Q: What does DFT-r2SCAN give for N1 Pt2 W3 (space group P4_132, cubic)?
A: The mean Bader effective charge QB of W is 1.13 e, the mean Bader effective charge QB of Pt is -0.91 e and the mean Bader effective charge QB of N is -1.58 e.

Q: What does DFT-r2SCAN give for NiRu3Ga4 (space group Pmmm)?
A: The mean Bader effective charge QB of Ni is -0.24 e, the mean Bader effective charge QB of Ru is -0.63 e and the mean Bader effective charge QB of Ga is 0.53 e.

Task: estimate the r2SCAN+U+rVV10 result for Br6 Li3 Mn1 (space group P2_1/c, monoclinic).
Answer: mean Bader effective charge QB of Li 0.91 e, mean Bader effective charge QB of Mn 1.44 e and mean Bader effective charge QB of Br -0.69 e

Task: estimate the DFT-r2SCAN result for Ca1 Mg2 N1 Sb1 (space group P4/mmm, tetragonal).
Answer: mean Bader effective charge QB of Ca 1.37 e, mean Bader effective charge QB of Mg 1.64 e, mean Bader effective charge QB of Sb -2.26 e and mean Bader effective charge QB of N -2.39 e

Task: estimate the r2SCAN+rVV10 result for As2 I8 Pb1 (space group P-1, triclinic).
Answer: mean Bader effective charge QB of Pb 0.98 e, mean Bader effective charge QB of As 0.60 e and mean Bader effective charge QB of I -0.27 e

Task: estimate the DFT-r2SCAN result for Ba3 Mg1 O9 Ta2 (space group P-3m1, trigonal).
Answer: mean Bader effective charge QB of Ba 1.59 e, mean Bader effective charge QB of Mg 1.77 e, mean Bader effective charge QB of Ta 2.95 e and mean Bader effective charge QB of O -1.38 e

Q: What does DFT-r2SCAN give for LaRh4As3 (space group P4/mmm)?
A: The mean Bader effective charge QB of La is 1.56 e, the mean Bader effective charge QB of Rh is -0.22 e and the mean Bader effective charge QB of As is -0.23 e.

Task: estimate the DFT-r2SCAN result for Ba1 Mg1 O7 P2 (space group P2_1/c, monoclinic).
Answer: mean Bader effective charge QB of Ba 1.70 e, mean Bader effective charge QB of Mg 1.78 e, mean Bader effective charge QB of P 3.88 e and mean Bader effective charge QB of O -1.60 e

Task: estimate the DFT-r2SCAN result for Bi1 O6 Sr2 Y1 (space group Pn-3, cubic).
Answer: mean Bader effective charge QB of Sr 1.64 e, mean Bader effective charge QB of Y 2.21 e, mean Bader effective charge QB of Bi 2.62 e and mean Bader effective charge QB of O -1.35 e

Task: estimate the DFT-r2SCAN result for Au1 Cu6 Ga2 (space group Immm, orthorhombic).
Answer: mean Bader effective charge QB of Cu 0.00 e, mean Bader effective charge QB of Au -0.60 e and mean Bader effective charge QB of Ga 0.29 e

Q: What does DFT-r2SCAN give for Al3 Zn1 Zr2 (space group R-3m, rhombohedral)?
A: The mean Bader effective charge QB of Zr is 1.01 e, the mean Bader effective charge QB of Zn is -1.39 e and the mean Bader effective charge QB of Al is -0.21 e.

Q: What does DFT-r2SCAN give for Al3 Au1 Nb2 (space group P6_3/mmc, hexagonal)?
A: The mean Bader effective charge QB of Nb is 0.52 e and the mean Bader effective charge QB of Au is -3.19 e.

Q: What does r2SCAN+rVV10 give for As1 Ba1 Rh1 Sr1 (space group Amm2, orthorhombic)?
A: The mean Bader effective charge QB of Ba is 1.09 e, the mean Bader effective charge QB of Sr is 1.32 e, the mean Bader effective charge QB of Rh is -1.09 e and the mean Bader effective charge QB of As is -1.33 e.

Q: What does DFT-r2SCAN give for Ba4Bi3InO12 (space group Im-3m)?
A: The mean Bader effective charge QB of Ba is 1.61 e, the mean Bader effective charge QB of Bi is 2.36 e, the mean Bader effective charge QB of In is 1.96 e and the mean Bader effective charge QB of O is -1.29 e.

Q: What does DFT-r2SCAN give for ω-Fe?
A: The mean Bader effective charge QB of Fe is 0.00 e.

Q: What does DFT-r2SCAN give for As3 Bi1 La2 Rh4 (space group P-4m2, tetragonal)?
A: The mean Bader effective charge QB of La is 1.58 e, the mean Bader effective charge QB of Rh is -0.57 e, the mean Bader effective charge QB of Bi is 0.29 e and the mean Bader effective charge QB of As is -0.39 e.